{"compound": "Ag₂YSr", "space_group": "Amm2, #38", "method": "r²SCAN", "width of the photon-energy range with hyperbolic dispersion [eV]": 0.00, "mean imaginary dielectric constant ε₂ due to interband transitions at wavelengths of 800 to 2500 nm": 38}